DFT results

Pb2SnCrS6 (space group Amm2) by PBEsol → cell volume per atom 25 Å3/atom